Simulation summary

- monoclinic HfO₂, (Ba_Hf + Ti_Hf) complex, charge -1, spin 1/2, about C1 symmetry, nucleus: Ba with 8 O at 2.37 to 3.14 Å, part of the defect, 4.39 Å from the atom with the most spin: HSE06 (remark: this charge is never the stable one) quadrupole coupling constant eQV_zz/h of ¹³⁷Ba -115 MHz, quadrupolar asymmetry parameter ηQ 0.65, atomic spin population (Voronoi partitioning) 0.012 electrons, site-projected net spin of s character (PAW sphere) 0.001 electrons, p-orbital spin population in the atom's PAW sphere 0.008 electrons, atomic d spin population ρd (PAW sphere) 0.004 electrons
- 4H-SiC, (B_C + Ge_Si) complex, 4H polytype, charge -1, on the C site with 4 Si at 1.89 Å and the Si site with 4 C at 1.89 to 1.90 Å, atom: Si with 1 B at 1.90 Å and 3 C at 1.90 to 1.91 Å, 1.9 Å from the defect: r2SCAN ΔSCF (remark: such values missed their lab check; the frozen core may make Si's shifts 10 to 20% too large) Si 2p binding energy shift with respect to the corresponding site in the pristine bulk -1.19 eV, Si 2p BE shift referenced to the mean over Si sites in the pristine host -1.17 eV, initial-state term of ΔEB(Si 2p) (defective minus perfect crystal, same site) -1.10 eV, final-state contribution to the Si 2p core-level shift relative to the same site in the perfect crystal -0.09 eV
- Si, (Pt_Si + Liᵢ) complex, charge 0, spin 1/2, about C1 symmetry, nucleus: Si with 4 Si at 2.35 to 2.36 Å, 3.86 Å from the atom with the most spin, mean of 2 alike: r2SCAN on HSE06 geometries (remark: the ground state is unsure; the isotropic part lacks core polarization) ²⁹Si Fermi contact term -25.9 MHz, ²⁹Si anisotropic HFCC A_aniso (A∥ = A_iso + 2A_aniso) -3.53 MHz
- amorphous In-Ga-Zn oxide (In:Ga:Zn = 1:1:4), In atom (with a share of the trapped electrons; neighbours O at 2.14, 2.22, 2.23 and 2.26 Å; nearest metal Zn at 2.63 Å; 4.28 Å from the defect) at interstitial H (charge -1; as a hydroxyl; nearest metals Zn at 2.3 Å, Zn at 2.7 Å, Zn at 2.7 Å, Ga at 2.8 Å and In at 2.8 Å): r2SCAN ΔSCF (remark: not checked against measurements; a learned potential made the glass; metals trap two of the electrons, and in HSE06 such forms are almost never as stable as charge +1; includes a lasting rearrangement of the glass; without the cell's charged background, about 0.2 eV higher per unit of positive charge) In 3d core-level binding energy shift relative to the In average in the defect-free film -0.34 eV
- substrate-free graphene, one impact of a neutral 5 eV Cl atom, normal incidence, impact parameters 1.10 and 1.11 Å to two top-layer C atoms, slab at 0 K, depth measured from the topmost host atom, positive inward: r2SCAN molecular dynamics (remark: one trajectory, not a mean) nearest-neighbor distance dNN of the projectile at 1.3 fs 3.46 Å, nearest-neighbor distance dNN of the projectile at 12.2 fs 2.86 Å, nearest-neighbor distance dNN of the projectile at 24.9 fs 2.27 Å, nearest-neighbor distance dNN of the projectile at 36.4 fs 2.02 Å, nearest-neighbor distance dNN of the projectile at 54.5 fs 2.29 Å, nearest-neighbor distance dNN of the projectile at 80.5 fs 3.25 Å
- adsorbate-free Pt(111), band of the symmetric Pt-O stretch of O bonded to three Pt (mixed with the Pt-O stretch of O bonded to Pt and Ru; one mode per cell) at the reacting site after the step RuO4 → RuO3* + O*, in-plane cell area of 1.1 nm²: r2SCAN+rVV10 (remark: the product may have lower forms) ⟨d⟩ of the stretching bonds 2.029 Å, longitudinal Cartesian force constant between the bonded atoms 8.4 eV/Å², portion of the band attributable to the stated motion 66 %
- gaseous AlCl(NMe3), name: chloro(trimethylamine)aluminium: binary-encounter-Bethe (BEB) theory on G0W0 levels//ωB97X-D3(BJ) (remark: this method missed its lab check) total electron-impact ionization cross section at the peak 18.8 Å²
- bilayer of PtSSe (Se-Pt-S from the bottom) on GaS with its upper layer shifted 7/12 of the cell's long diagonal from AbbA AcB stacking, bottom-up site labels, anion sites upper case, layers lattice-matched by strain, AbbA BaC located at 1/3: r2SCAN+rVV10 (remark: not checked against measurements) relative stacking energy (AbbA BaC set to zero) 12.31 meV per unit cell, interlayer separation measured between the facing planes of atoms 3.282 Å, potential step (top vacuum minus bottom vacuum) -836.6 mV
- amorphous Ga-Zn mixed oxide with a molar Ga-to-Zn ratio of 1:2, O atom (bonded to 1 Ga and 3 Zn; 2.83 Å from the defect) at interstitial H (charge -1; as H on metal; nearest metals Zn at 1.7 Å, Ga at 1.8 Å, Ga at 2.7 Å, Zn at 2.8 Å and Zn at 3.0 Å): HSE06 on r2SCAN geometries (remark: such values missed their lab check; a learned potential made the glass; usually not the lowest form at this charge; includes a lasting rearrangement of the glass) C_Q(¹⁷O) 1.83 MHz
- a-Ga₂O₃, Ga atom (bonded to 4 O; 3.80 Å from the defect) at an O vacancy (charge 0; the missing O was bonded to 2 Ga; nearest metals Ga at 1.4 Å, Ga at 1.6 Å, Ga at 2.7 Å, Ga at 3.6 Å and Ga at 3.6 Å): HSE06 on r2SCAN geometries (remark: such values missed their lab check; a learned potential made the glass) C_Q(⁷¹Ga) -19.6 MHz
- Ga-As bond oxidation in an aqueous medium with HO₂⁻ as the oxidant (GaAs represented by a Ga(OH)₂(H₂O)-AsH₂ cluster), 1 M etchant, +3 explicit H2O, multi-step oxidation: ωB97M-V/SMD//B3LYP-D4 (remark: this method missed its lab check; probably too high, as this functional overestimates saddles with a long O-O bond; the metal has fewer neighbors than in many solids, so may react far more easily than its film; the metal may hold too few waters; ωB97M-V's barriers on metals are below measured ones) Gibbs free energy of activation ΔG‡ at 25 °C for the greatest climb from the reactants or any previously reached minimum (whether or not on the path) 103.0 kJ/mol
- Si-Cl bond breaking on halogen-etched silicon with H2O as the attacking species (Si(SiH₃)₃-Cl cluster, aq.), extra explicit H2O: 2, medium: pure water, mechanism: associative: DLPNO-CCSD(T)/CBS//B3LYP-D4 plus ωB97M-V/SMD solvation (remark: this method missed its lab check) effective activation Gibbs energy at 25 °C (maximum rise above the lowest preceding minimum, reactants included) 48.1 kJ/mol, log10 k (Eyring, per bond, k in s⁻¹, 25 °C, pure water) 4.4
- fcc Cu symmetric tilt Σ5 (210)/[001] GB with V solute, solute coverage of one atom per 0.86 nm²: r2SCAN (remark: not checked against measurements) surface binding energy of the solute relative to a substitutional site in bulk Cu, negative for binding, at the most stable site on either fracture surface -0.21 eV
- bare NiSi(010), in the setting Pnma, whose b is the shortest axis, recoil ejection of Si from the surface, kick along the outward normal to the Si atom, which has 4 Si-Ni and 1 Si-Si bonds to the surface and lies 0.01 Å below the highest atom, 1.13 nm² cell at 0 K: PBEsol on r2SCAN geometries (remark: not checked against measurements) ΔE for removal of neutral Si to infinity (all atoms frozen) 6.63 eV
- S solute at the Σ13 (31-40)/[0001] symmetrical tilt grain boundary of hcp Ru, solute coverage of one atom per 0.83 nm²: RPBE (remark: the same calculation in r2SCAN missed its lab check) minimum segregation energy over all sites, relative to a substitutional site in bulk Ru (negative if bound) -2.18 eV
- unpassivated (110) face of rutile-structured SnO₂, ordered monolayer of the alcohol C8H18O (R-OH → RO* + H*, R = octyl, H* on a surface anion), Γ = 3.11 molecules nm⁻², 2/cell: rev-vdW-DF2 (remark: this kind of calculation missed its lab check; sensitive to the slab's thickness) film thickness from the topmost atom of the uncoated substrate to the topmost atom of the monolayer, ignoring hydrogen 6.2 Å
- Sb interstitial in a-MoN, geometry-optimized from the largest cavities, site average: r2SCAN (remark: not checked against measurements; a learned potential made the glass; an estimate, as the glass settled further at some sites) dissolution energy relative to bulk Sb 2.05 eV
- amorphous phase of In-Ga-Zn-O with 1:2:1 cation stoichiometry, In atom (bonded to 6 O; 3.14 Å from the defect) at interstitial H (charge +1; as a hydroxyl; nearest metals Ga at 2.4 Å, Ga at 2.5 Å, Zn at 2.9 Å, In at 3.1 Å and Ga at 3.2 Å): HSE06 on r2SCAN geometries (remark: such values missed their lab check, which had only other elements; a learned potential made the glass) ¹¹⁵In quadrupolar coupling constant C_Q 136 MHz
- α-quartz SiO₂, (P_Si + P_Si) complex, total spin moment of 1 μB in the -1 charge state and 0 μB in the -2 charge state, with a metastable structure in the -2 charge state: DD-r2SCAN (remark: one charge is never the lowest (negative U); it has rearranged away from the named sites) ΔQ (-1/-2) 9.38 amu^½ Å, largest atomic displacement between the -1 and -2 charge states 1.00 Å
- alpha-Al₂O₃ (R-3c), Tc_Al, charge +3, spin 1/2, about C1 symmetry, nucleus: Al with 6 O at 1.81 to 2.08 Å, 3.61 Å from the atom with the most spin: DD-PBE0 on HSE06 geometries aluminum-27 nuclear quadrupole coupling eQV_zz/h 4.75 MHz, atomic spin population (Voronoi partitioning) 0.004 electrons
- tetragonal SrTiO₃ (I4/mcm), (Mg_Ti + V_O) complex, charge +1, spin 1/2, on the O site with 4 Sr and 2 Ti at a mean 2.49 Å, about C1 symmetry, nucleus: Sr with 11 O at 2.60 to 2.84 Å, 2.6 Å from the atom with the most spin: HSE06 (remark: this charge is never the stable one; some of the distortion may be the host's own) CQ(⁸⁷Sr) -28.8 MHz, quadrupolar asymmetry parameter ηQ 0.48, atomic spin population (Voronoi partitioning) -0.005 electrons, site-projected net spin of s character (PAW sphere) -0.004 electrons, atomic d spin population ρd (PAW sphere) -0.003 electrons
- MgZnO2 (Pmc21), interstitial Ru, an ordered alloy: HSE06 (remark: a lower state may be missing; a further charge may be stable; this method missed its lab check) highest stable charge state 4 e, lowest stable net charge 0.00 e
- InP, Pᵢ, +3 charge state, Td symmetry: r2SCAN (remark: further local modes may be missing; may depend on the cell's size and k-points) average distance between the defect P atom and 4 neighboring P atoms 2.378 Å, net integrated spin magnetization 0 Bohr magnetons
- the aqueous oxidation of the Si-Si bond of SiH-Si at a corner of a ten-atom cage cut from silicon and capped with H, as on a (111) face (a cluster model of silicon) by H2O2 with NH3, 3 further explicit waters, etchant at 1 mol/L, its parts already together, multistep oxidation: PBE0-D3(BJ)/SMD//B3LYP-D4 (remark: this method missed its lab check) effective activation Gibbs energy at 25 °C (maximum rise above the lowest preceding minimum, reactants included) 67.9 kJ/mol, lg(k/s⁻¹) per bond from Eyring theory at 25 °C and c(preassociated etchant) = 1 mol/L 0.9